Calculated properties

formula, symmetry, case, theory, remark, length of the most stretched Li–O bond at 27.5% tensile strain [Å]
LiNbO3, R3c, "LiNbO3-type structure, in tension along [0001], other stresses relaxed", r2SCAN, past the first instability in r2SCAN, 2.909